Calculated properties

Formula	Symmetry	System	Functional	Work function [eV]
Hf3TaNb2C6	C2/m	(010) surface, 9.6 Å film	HSE06	3.55
BaIrGa<sub>2</sub>	R-3m	(10-10) surface plane, 12.3 Å film	r2SCAN	3.18
CoPtSe<sub>4</sub>	-	neutral V<sub>Co</sub> in a sheet, 36-atom cell	PBEsol	5.29
Sc<sub>3</sub>GeN	P4/mbm	(1 0 0) surface plane, 12.2 Å film	r2SCAN-L	2.64